DFT results

Compound & Case & Method & Remark & Isotropic ¹¹B hyperfine coupling a [MHz] & Axial ¹¹B hyperfine coupling b (A∥ = a + 2b) [MHz] & Quadrupole coupling eQVzz/h of ¹¹B [MHz] & Net spin on the atom (in its Voronoi cell) [electrons] \\
\hline
hexagonal boron nitride & boron-on-nitrogen antisite, at the measured lattice, charge +1, spin 1/2, about C1 symmetry, nucleus: B with 3 B at 1.69 to 1.83 Å and 1 N at 1.77 Å, part of the defect and with the most spin & DD-PBE0 on HSE06 geometries & the state is in doubt & 12.8 & 33.5 & -3.51 & 0.385 \\